formula  space group  system  method  mh* (harmonic average over directions) [m0]  strain-induced change in total energy [meV atom⁻¹]  mean in-plane stress σ∥ (positive = tensile) [GPa]
diopside (CaMgSi2O6)  C2/c  +1% biaxial strain in the (001) plane  PBEsol  1.964  1.250  2.138